- 4H-SiC:In (P63mc, [In] = 1.0×10²¹ cm⁻³, 2.08% of Si sites), periodic array of neutral dopants, site beside 4 C (hexagonal), at the undoped r2SCAN lattice, site symmetry 3m: DFT-r2SCAN (remark: not checked against measurements; another form is close in energy, and other methods may prefer it) mean NN distance d_NN of In 2.125 Å, d_min(In–NN) 2.121 Å, longest bond length around In 2.126 Å, In off-center displacement 0.01 Å, mean radius R_1 of the replaced atom's first coordination shell in the dopant-free host 1.888 Å, mean Δa/a_0 (free cell) 0.353 %
- interstitial hydrogen in amorphous InGaZnO4, net charge +1, hydroxide with Ga–O = 2.09 Å, In–O = 2.11 Å, Zn–O = 2.23 Å, shortest noncovalent H···O distance 1.74 Å: DFT-r2SCAN (remark: a learned potential made the glass; this method's wavenumbers just missed their lab check) harmonic ν(O-H) 3206 1/cm, R_O-H 0.991 Å, QTAIM charge of H 0.62 e
- SiON wet-etch step in which HF and H3O⁺ jointly cleave the Si-N bond of the model cluster Si(NHSiH3)(OSiH3)(OH)-NHSiH3 in water, 3 extra explicit H2O, [preassociated etchant] = 1 M, associative mechanism: ωB97M-V/SMD//B3LYP-D4 (remark: this method missed its lab check; no saddle was found, so a constrained structure stands in for it) ΔG(separated reactants → Si-N cleavage TS3) at 25 °C -9.7 kJ/mol
- alpha-quartz SiO2, P(Si)–V(Si) pair, charge 0, spin 1/2, about C1 symmetry, nucleus: Si with 4 O at 1.60 to 1.62 Å, 3.59 Å from the atom with the most spin: DFT-HSE06 atomic spin population (Voronoi partitioning) 0.000 electrons
- amorphous In-Ga-Zn-O (In:Ga:Zn = 5:1:6), Zn atom (bonded to 4 O; 3.32 Å from the defect) at an O vacancy holding one H (charge -1; as H on metal; the missing O was bonded to 1 In and 3 Zn; nearest metals Zn at 1.6 Å, Zn at 1.8 Å, In at 2.0 Å, Zn at 2.2 Å and Zn at 3.1 Å): DFT-r2SCAN (remark: not checked against measurements; a learned potential made the glass; it may ionize in a larger cell; metals trap two of the electrons, and in HSE06 such forms are almost never as stable as charge +1; without the cell's charged background, about 0.2 eV higher per unit of positive charge; with the core hole its sign may differ) ΔE_B(Zn 1s, initial state) with respect to the pristine-film Zn average -0.13 eV, initial-state chemical shift of the Zn 1s XPS binding energy from the same atom's defect-free value 0.05 eV
- post-reaction complex of the ligand exchange WCl5 + AlH3 → WHCl4 + AlH2Cl in the gas phase, S = 1/2: ωB97M-V//ωB97X-D3(BJ) (ωB97X-V for some structures) (remark: not checked against measurements; strong spin-orbit coupling is left out) H_rel (298 K, separated reactants as zero) -238.1 kJ/mol
- CoH + F⁺ + 2e⁻ channel in the electron ionization of gas-phase CoHF: ωB97M-V//ωB97X-D3(BJ) (remark: not checked against measurements) minimum energy thermochemically required for the reaction at 0 K 22.34 eV
- a-Ta2O5 with a surface OH coverage of 4.7 per nm², reaction [C2H5O]* + MoCl5 → Cl* + [C2H5O]MoCl4 at a full inhibitor layer of ethanol (bound by EtOH + OH* → C2H5O* + H2O; 4.7 per nm²), less one molecule per cell,, simulation cell cross-section 1.27 nm²: optB88-vdW//r2SCAN+rVV10 (remark: not checked against measurements; in the adsorbed product the ligand only bridges to the surface; one patch of a glass that a learned potential made; the slab has a lower form) reaction energy to the adsorbed products, relative to the separated reactants -1.37 eV
- the gas-phase dissociation α-terpinene⁺ → C9H13⁺ (SMILES C[CH]C1=CC=C(C)CC1) + CH3, parent molecule: 1-isopropyl-4-methyl-1,3-cyclohexadiene: ωB97M-V//ωB97X-D3(BJ) (remark: not checked against measurements) 0 K dissociation energy 1.84 eV
- monoclinic HfO2 (P21/c), Si on Hf's site next to interstitial N, charge -1, on the O site with 4 Hf at 2.14 to 2.25 Å, atom: O with 1 N at 1.45 Å and 2 Hf at 2.06 to 2.09 Å, 1.5 Å from the defect: HSE06 ΔSCF on r2SCAN geometries (remark: such values missed their lab check) O 1s core-level shift relative to the same site in the perfect crystal 0.56 eV, ΔE_B(O 1s) relative to the perfect-crystal O site average 0.82 eV
- isolated Cu adatom on Ta(110): RPBE (remark: the same calculation in r2SCAN+rVV10 missed its lab check on metal adatoms) atomic adsorption energy with respect to the isolated atom (negative means binding) -3.279 eV
- a shorted capacitor of wurtzite Al0.75Sc0.25N (0001) between Cr(111) electrodes, 8 cation planes thick, ordered alloy with zigzag chains of the rarer cation, bcc Cr strained to fit the film, abrupt single-domain model: spin-polarized r2SCAN+rVV10 on geometries relaxed without spin (remark: the same calculation in HSE06 missed its lab check; the electrode is strained by up to 7.1%; an electrode reconstructed; sensitive to spin) electron barrier Φ_e at the interface with negative bound polarization charge 1.77 eV, electron Schottky barrier height with polarization pointing toward the interface 1.75 eV, Schottky barrier for holes Φ_Bp (P away from the contact) 2.26 eV, p-type Schottky barrier with polarisation pointing towards the interface 2.29 eV
- rutile GeO2 (P42/mnm), N on O's site, charge -1, no free-carrier scattering, 1e20 defects/cm³, averaged over directions: r2SCAN + T-matrix and Boltzmann transport (remark: this method missed its lab check on dopants that give free carriers) κ_L (300 K, defect mass perturbation only) 53.5 W/(m·K)
- [Fe(C3H4N2)(H2O)5]³⁺ complex in water, octahedral, sextet, ligand bound by 1 ring N, protonated at ring N; ligand, in any protonation state: imidazole: ωB97M-V/SMD//B3LYP-D4 with no outer waters HOMO energy -9.725 eV, lowest unoccupied molecular orbital (LUMO) energy (state may be diffuse) -2.534 eV, ΔE_solv (continuum model) -1771.1 kJ/mol, dipole moment about the center of mass 10.14 D
- clean Si(100)-p(2×2) with buckled dimers, I atom (bonded to Si; one of 3 alike) of intact adsorbed SiI4, areal coverage of 0.85 per square nanometer: r2SCAN ΔSCF on r2SCAN+rVV10 geometries (remark: not checked against measurements; at best metastable, as a reacted form is lower) initial-state contribution to the iodine 3d5/2 chemical shift from iodine bonded to silicon in SiI4 vapour 0.69 eV
- bare ruthenium(0001), reaction MoCp2H2 → MoH(C5H5)2* + H* (MoCp2H2 = bis(cyclopentadienyl)dihydridomolybdenum), simulation cell cross-section 1.01 nm²: r2SCAN+rVV10 (remark: this method missed its lab check on barriers; a higher saddle may lie on the way; a lower path may exist; a structure isn't fully relaxed; crowded by its periodic images; the adsorbed molecule has a nearly broken bond) ΔE‡ (from the adsorbed state) 1.83 eV